When Si on Al's site in Al2SiO5 in Pnnm (site 4g at 0.13 0.36 0) is calculated with r2SCAN with HSE06 band edges (remark: further charges may be stable), the unpaired electrons (charge +1) is 0.00 and the unpaired electrons (charge 0) is 1. When Se at the P position (Se_P) in orthorhombic Ca5Al2P6 in Pbam (Wyckoff site 4h, x = 0.16, y = 0.1, z = 0.5) is calculated with DD-RSH-CAM (remark: further charges may be stable), the transition level above valence band (+1/-1) is 0.93 eV and the transition level below conduction band (+1/-1) is 0.36 eV. We ran PBE0 on an O-site vacancy paired with Al at the La position (V_O–Al_La) in hexagonal La2O3 in P-3m1 and found that its binding energy (positive if they attract) (Al_La(0) + v_O(+2) → Al_La–v_O(+2)) is 0.46 eV, its binding energy (positive if they attract) (Al_La(0) + v_O(+1) → Al_La–v_O(+1)) is 0.33 eV, its binding energy (positive if they attract) (Al_La(0) + v_O(0) → Al_La–v_O(0)) is 0.08 eV and its binding energy (positive if they attract) (Al_La(-1) + v_O(0) → Al_La–v_O(-1)) is 0.14 eV. When orthorhombic PbSnIBr3 in Cmcm is calculated with r2SCAN+rVV10, the volume is 37.9 Å³/atom. We ran PBE0 on O vacancy in wurtzite ZnO in P63mc and found that its metastable transition level above valence band (+2/+1) is 2.27 eV and its metastable transition level above valence band (+1/0) is 1.73 eV. When a neutral Se-site vacancy (v_Se) in orthorhombic VSe5 in Cmcm (8f (0, 0.43, 0.65), under selenium-rich growth conditions) is calculated with r2SCAN+rVV10, the unrelaxed formation energy is 1.60 eV and the change of net moment is 0.9 μB. We ran HSE on Si at the Sc position paired with Mg at the Sc position (Si_Sc–Mg_Sc) in cubic Sc2O3 and found that its binding energy (positive if they attract) (Fermi level at mid-gap) is 0.27 eV, its binding energy (positive if they attract) (Fermi level at the conduction band's bottom) is -0.07 eV and its binding energy (positive if they attract) (between neutral defects) is 4.92 eV. We ran r²SCAN on Sc6Se2S3 in C2/m and found that its volume is 19.8 Å³/atom.